DFT results

| compound | space group | theory | result |
|---|---|---|---|
| Nb-Ru-Ir-Pt compound NbRuIrPt | Pmmm | r²SCAN | states at the Fermi level per eV per atom of its element (Nb 4d) 0.19; states at the Fermi level per eV per atom of its element (Ru 4d) 0.58; states at the Fermi level per eV per atom of its element (Ir 5d) 0.41; states at the Fermi level per eV per atom of its element (Pt 5d) 0.20 |
| Nb-Co-Rh compound NbCo2Rh | P4/mmm | r²SCAN | states at the Fermi level per eV per atom of its element (Nb 4d) 0.21; states at the Fermi level per eV per atom of its element (Co 3d) 0.95; states at the Fermi level per eV per atom of its element (Rh 4d) 0.27 |